Simulation summary

According to r²SCAN on HSE06 geometries, the point defect Co_Al in α-Al2O3 (R-3c, no. 167) (charge -2, spin 1, about C3 symmetry, nucleus: Al with 6 O at 1.90 to 1.93 Å, 2.6 Å from the atom with the most spin) (remark: the isotropic part lacks core polarization) has an isotropic component of the aluminum-27 hyperfine interaction of -1.44 MHz and a ²⁷Al anisotropic hyperfine constant b (A∥ = a + 2b) of 0.98 MHz.
At the DD-PBE0 on HSE06 geometries level, the Ge_Al-B_Al complex in wurtzite AlN (P63mc, no. 186) (charge 0, spin 1/2, about C1 symmetry, nucleus: Al with 4 N at 1.85 to 1.90 Å, 3.24 Å from the atom with the most spin) (remark: this charge is never the stable one; the isotropic part lacks core polarization) shows an isotropic component of the aluminum-27 hyperfine interaction of 38.4 MHz and a ²⁷Al anisotropic hyperfine constant b (A∥ = a + 2b) of 2.79 MHz.